Task: estimate the learned potential, on a structure that it relaxed and DFT didn't result for AgCuSnTe₄Zn(100) surface (I4̄, #82) (slab: large).
Answer: adsorption energy of CO by a learned potential, on a structure that it relaxed and DFT didn't -0.29 eV

Q: What does learned potential, on a structure that it relaxed and DFT didn't give for AgAl₂CuTe₄(110) surface (I4̄, #82) (slab: large)?
A: The adsorption energy of CO by a learned potential, on a structure that it relaxed and DFT didn't is -0.68 eV.

Task: estimate the learned potential, on a structure that it relaxed and DFT didn't result for NdPRh₂(100) surface (Cmcm, #63).
Answer: adsorption energy of CO by a learned potential, on a structure that it relaxed and DFT didn't -1.43 eV

Q: What does learned potential, on a structure that it relaxed and DFT didn't give for Ga₃Sb₃Ti₁₀(001) surface (Fmm2, #42)?
A: The adsorption energy of CO by a learned potential, on a structure that it relaxed and DFT didn't is -3.41 eV.